DFT results

Compound, Space group, System, Functional, Result
SnS2, P63/mmc, 119Sn Mössbauer spectroscopy, r2SCAN+rVV10, isomer shift against CaSnO3 or SnO2 (Sn) 1.07 mm/s; quadrupole splitting (Sn) -0.07 mm/s; field gradient Vzz (Sn) 0.85 ×10²¹ V/m²; field gradient's asymmetry (Sn) 0.00
Rb2LiMnH6, P-3m1, -, r²SCAN, volume 15 Å³/atom